First-principles data

Compound	System	Functional	Remark	Quadrupole coupling eQVzz/h of ⁶¹Ni [MHz]
wurtzite GaN	nickel incorporated on the gallium sublattice, charge -1, spin 1, about C1 symmetry, nucleus: Ni with 4 N at 2.01 to 2.03 Å, part of the defect and with the most spin	DD-PBE0 on HSE06 geometries	not checked against measurements	-36.0
4H-SiC	nickel incorporated on the silicon sublattice, 4H polytype, charge 0, spin 1, on the hexagonal site of Si, about Cs symmetry, nucleus: Ni with 4 C at 1.95 to 1.97 Å, part of the defect and with the most spin	r2SCAN on HSE06 geometries	not checked against measurements	33.0